DFT results

When N on O's site next to a vacancy of O in α-Al2O3 (space group R-3c) (charge -1) is calculated with r2SCAN, the net atomic charge from Bader analysis for one Al atom 2.9 Å from the center of the defect is 2.49 e, the mean Bader charge per atom for 2 O atoms lying 3.0 Å from the defect center is -1.69 e, the mean Bader charge per atom for 2 O atoms lying 3.1 Å from the defect center is -1.68 e, the net atomic charge from Bader analysis for one O atom 3.5 Å from the center of the defect is -1.69 e, the net atomic charge from Bader analysis for one O atom 3.6 Å from the center of the defect is -1.69 e and the net atomic charge from Bader analysis for one O atom 4.0 Å from the center of the defect is -1.67 e.
We ran RPBE//rev-vdW-DF2 on Ni(Me-amd)2 adsorbed on Ni/Si-terminated NiSi(111) (Me-amd: N,N'-dimethylacetamidinate) (remark: the same calculation in rev-vdW-DF2 missed its lab check) and found that its chemisorption or physisorption energy (negative if bound) is -2.36 eV and its formation energy (reference phases: Ni(s), CH₄(g), NH₃(g), H₂(g)) is 9.74 eV.
We ran PBEsol + Landauer transport on the Mg-substituted (112)[11̄0] STGB (Si site) of C11b MoSi₂ (1.22 solute atoms per nm²) (remark: the same calculation in r2SCAN missed its lab check on pure metals' clean boundaries; the functionals differ widely on the added resistance; may not be converged; sensitive to the cell, as the crystal has few channels) and found that its ΔγGB (specific resistance change from the clean GB) is 0.4 fΩ m², its Sharvin-corrected specific resistance is 14.2 fΩ m², its average reflection probability R is 67.1 % and its Landauer conductance divided by cross-sectional area is 0.04741 ×10¹⁵ S/m².
When one tungsten atom on an unsupported 1H-phase WS₂ monolayer with one sulfur vacancy on the upper side (at the transition state for passing through) is calculated with r2SCAN+rVV10, the height relative to the layer mid-plane (negative below) is 0.33 angstrom, the atoms-in-molecules (AIM) charge on W is 0.89 e, the μ_W (Hirshfeld) is 0.00 Bohr magnetons, the total spin moment M_tot is 0 Bohr magnetons, the nearest-neighbour W–S distance is 2.33 angstrom and the shortest W-W separation is 2.38 angstrom.
We ran ωB97M-V//ωB97X-D3(BJ) on H⁻ production by DEA to gas-phase YH₃ with YH₂ as the neutral fragment (remark: not checked against measurements) and found that its thermodynamic threshold energy at 0 K is 2.35 eV.
When an ordered monolayer of the thiol C6H6S (R-SH → RS* + H*, R = phenyl, H* on a surface anion) on clean monoclinic HfO₂(1̄11) is calculated with rev-vdW-DF2 (remark: this kind of calculation missed its lab check; at one density or more, protons moved, so the layer isn't quite the equation's product), the most favorable packing density by energy per molecule (2.29 or 4.58) is 2.29 molecules/nm².
We ran PBEsol on a rutile-type TiO₂–SnO₂ superlattice with (100) interfaces (3 and 1 cation planes in turn, stress-free, space group P2, the ideal rutile cell's axes) (remark: not checked against measurements; functionals disagree on whether it's polar; undoped rutile TiO2 comes out much too soft) and found that its mean Ti polar displacement ⟨ua⟩ is 0.000 angstrom, its mean Ti polar displacement along the b axis is 0.000 angstrom and its mean Ti polar displacement along the c axis is 0.105 angstrom.
We ran rev-vdW-DF2//r2SCAN+rVV10 on the removal of one surface atom as WO2(g) on O/W(110) with 7.1 O atoms nm⁻² adsorbed on the originally clean surface (0.85 nm² cell) (remark: not checked against measurements; an upper bound) and found that its energy required for removal at the least strongly held site found, any ligands being taken from the surface is 9.99 eV.
We ran a collision-limit estimate on ωB97M-V//PBE0-D3(BJ) with Lindemann falloff on the gas-phase reaction AlH2Br → AlHBr + H (remark: not checked against measurements) and found that its log10(k_max / s⁻¹) at 300 °C in 100 Pa N₂, with k_max an upper bound on the rate constant is -19.8.
When the reaction [C7H5O2]* + Ru(EtCp)2 → EtCp* + [C7H5O2]Ru(EtCp) (Ru(EtCp)2 = bis(ethylcyclopentadienyl)ruthenium) at a full inhibitor layer of benzoic acid (bound by PhCOOH + OH* → C7H5O2* + H2O; 0.7 per nm²) on methyl-functionalized amorphous SiO₂ (model of SiOCH) with 2.8 Si-CH₃/nm² and 1.4 OH/nm² (1.45 nm² cell, gas at 10 Pa) is calculated with transition-state theory on ωB97M-V//r2SCAN+rVV10 (remark: not checked against measurements; a higher saddle may lie on the way; from a constrained structure, not a true saddle; one patch of a glass that a learned potential made; the slab may have a lower form; with estimated vibrations), the log10 of the net rate per site in s⁻¹ at 150 °C, ignoring competing reactions is -40.6, the log10 of the net rate per site in s⁻¹ at 250 °C, ignoring competing reactions is -33.1 and the log10 of the net rate per site in s⁻¹ at 350 °C, ignoring competing reactions is -27.9.
When a surface Mo atom (bonded to 2 O and 10 Mo, and to Cl of the adsorbate; 1.1 Å below the adsorbate-free surface's top heavy atom) beside reacted SiCl4 (split into Cl3Si (on O) and Cl (on Mo)) on Mo(110), with half a layer of O in threefold hollows (2×1) (coverage 0.89 per nm²) is calculated with r2SCAN on r2SCAN+rVV10 geometries (remark: other products may be lower), the ground-state Bader charge of Mo is 0.60 e and the Bader charge of Mo with the core hole (hole charge included) is 0.17 e.
When gaseous ZrF2(OH)2 (name: difluorodihydroxozirconium) is calculated with ωB97X-D3(BJ), the zero-point energy is 0.783 eV, the lowest harmonic vibrational frequency is 163 cm-1 and the highest harmonic vibrational frequency is 4018 cm-1.
We ran PBEsol on Hf₀.₅Zr₀.₅O₂ in the tetragonal P42/nmc phase with 12.5% indium and 12.5% tantalum substitution on the cation sublattice (stress-free, one quasi-random Hf12Zr12In4Ta4O64 cell) (remark: the same calculation in r2SCAN+rVV10 missed its lab check; the tetragonal cell is distorted, and is tetragonal only on average; linear only in small fields) and found that its direction-averaged clamped-strain static permittivity is 65.9, its minimum principal value of the static relative permittivity tensor at fixed strain is 20.2, its intermediate principal static dielectric constant at constant strain is 67.0 and its highest principal component of the static clamped-strain permittivity is 110.6.
We ran r2SCAN + T-matrix and Boltzmann transport on gallium-site lanthanum (LaGa) in GaInO₄Zn (space group R3m) (ordered model, neutral, averaged over directions) (remark: this method missed its lab check; the real, disordered material conducts heat much less well) and found that its lattice thermal conductivity (LTC) with 1 × 10^17 defects/cm^3 at T = 300 K is 24.7 W/m-K, its lattice thermal conductivity κL (300 K, 1e18 defects/cm³) is 24.5 W/m-K, its κL at 300 K with 1 × 10¹⁹ defects/cm³ is 23.2 W/m-K, its lattice contribution to the thermal conductivity at 300 K with 1 × 10²⁰ defects per cm³ is 18.3 W/m-K and its 300 K lattice thermal conductivity at a defect density of 1E21 cm-3 is 10.5 W/m-K.
We ran HSE06 on r2SCAN geometries on a Zn atom (with a share of the trapped electrons; neighbours O at 1.97, 1.98 and 2.00 Å; nearest metal In at 2.80 Å; 4.17 Å from the defect) at interstitial H (charge -1; as a hydroxyl; nearest metals Zn at 2.4 Å, Zn at 2.4 Å, Zn at 2.6 Å, Zn at 2.8 Å and Zn at 2.9 Å) in In-Zn-O in the amorphous phase (In:Zn at. ratio 1:5) (remark: such values missed their lab check; a learned potential made the glass; it may ionize in a larger cell; metals trap two of the electrons, and in HSE06 such forms are almost never as stable as charge +1; includes a lasting rearrangement of the glass) and found that its QCC C_Q for Zn-67 is 16.3 MHz and its quadrupolar asymmetry parameter ηQ is 0.65.
We ran transition-state theory on r2SCAN+rVV10 on the reaction Si-O + H2O → Si-OH + H-O of one molecule with one Si-O bond in a-Al₂SiO₅ (at one 1.61 Å bond picked as typical, with the attacked Si bonded to 4 O, and the leaving O to 2 Si at an angle of 144° to the bond) (remark: not checked against measurements; a learned potential made the glass; other bonds change too; the search is unsure in glasses with a metal; the highest of 2 saddles; includes the molecule's move from another atom, where it may react more easily; a higher saddle may lie on the way; no tunnelling or back reaction) and found that its log₁₀ k (k in s⁻¹, from the reactant complex, 400 °C) is -5.9 and its log₁₀ k (k in s⁻¹, from the reactant complex, 900 °C) is 2.2.
We ran transition-state theory on optB88-vdW//r2SCAN+rVV10 on the reaction O-H* + hexyne → O-(hexyne·H)* (hexyne = 3-hexyne) on β-Si₃N₄(0001) with 6.0 OH/nm² and 6.0 NH/nm² (1.50 nm² cell, gas at 10 Pa) (remark: r2SCAN+rVV10 missed its lab check on sticking probabilities; the slab has a lower form) and found that its activation energy for reaction out of the adsorbed state from the Arrhenius equation at 250 °C is 1.62 eV, its common logarithm of the forward reaction rate coefficient (per second, from the adsorbed state) at 250 °C is -3.0, its log10 kr (reverse reaction, kr in s⁻¹) at 250 °C is -8.9 and its lg of the reactive collision probability at the surface at 250 °C is -13.7.
We ran LDA on Sr-substituted m-phase ZrO₂ (P21/c) with a Sr cation fraction of 9.38% and a compensating O-vacancy fraction of 4.69% (stress-free, one quasi-random Zr29Sr3O61 cell) (remark: not checked against measurements) and found that its minimum pseudocubic lattice parameter is 5.147 angstrom, its intermediate axis length of the pseudocubic unit cell is 5.178 angstrom and its pseudocubic long-axis length is 5.297 angstrom.
We ran harmonic transition-state theory on optB88-vdW//rev-vdW-DF2 on the reaction Ti(C6H6)* → Ti(cyclo[CCHCHCHCHCH])* + H* on N/Ti-terminated TiN(100) (remark: the same calculation in rev-vdW-DF2 missed its lab check on barriers) and found that its log10 of the forward rate constant in s⁻¹ at 200 °C is -3.5, its log10 of the forward rate constant in s⁻¹ at 300 °C is -0.7, its log10 of the forward rate constant in s⁻¹ at 400 °C is 1.2 and its log10 of the reverse rate constant in s⁻¹ at 300 °C, per site at unit coverages is 6.9.
When HfI4 adsorbed on a full inhibitor layer of trimethoxy(propyl)silane (bound by Si(nPr)(OMe)3 → SiC6H15O3* + ½ H2; 1.9 per nm²) on clean (0001) facet of Ru (1.57 nm² cell, gas at 10 Pa) is calculated with transition-state theory on optB88-vdW//r2SCAN+rVV10 (remark: not checked against measurements; with estimated vibrations), the log10 of the equilibrium fractional coverage of the molecular (non-dissociated) precursor state at 250 °C, ignoring its reactions is -6.8.
We ran DD-PBE0 on N occupying the oxygen site in amorphous 2:2:1 In-Ga-Zn oxide (at an O site originally bonded to Ga at 1.86 Å, In at 2.09 Å, In at 2.23 Å, Fermi level at the conduction band minimum, against ½N2 and ½O2) (remark: a learned potential made the glass; not checked against measurements, and a related check on crystals missed; one site in one model; includes a lasting rearrangement of the glass) and found that its formation energy in charge state +1 is 6.07 eV.
When the gas-phase dissociative ionization e⁻ + AlCl(PH3) → Al(PH3) + Cl⁺ + 2 e⁻ is calculated with r2SCAN-D4//ωB97X-D3(BJ) (remark: not checked against measurements), the thermodynamic threshold energy at 0 K is 17.84 eV.
When the gas-phase reaction LaCp2(iBu) → LaCp2 + iBu is calculated with r2SCAN-D4//PBE0-D3(BJ) (remark: not checked against measurements), the BDE at 298 K is 239.2 kJ mol⁻¹.
When the gas-phase dissociative ionization e⁻ + TaCl4(OPh) → TaCl4 + OPh⁺ + 2 e⁻ is calculated with B2GP-PLYP-D3(BJ)//ωB97X-D3(BJ) (remark: not checked against measurements), the thermodynamic threshold energy at 0 K is 12.07 eV.